We ran PBE on LaF3 (Pnma, No. 62) (uniaxial strain ∥ [100]: -0.5%) (remark: doubtful) and found that its hole mass (harmonic mean over directions) is 7.602 m_e.
We ran LDA on Hf2PbBaO6 (Amm2, No. 38) and found that its hole mass (harmonic mean over directions) is 0.772 m_e.